{"formula": "Ca₃Ga₂Zn", "sg": "No. 65", "xc": "r²SCAN", "reflectance (450 nm) [%]": 56, "reflectance (550 nm) [%]": 60, "reflectance (633 nm) [%]": 64, "reflectance (650 nm) [%]": 65}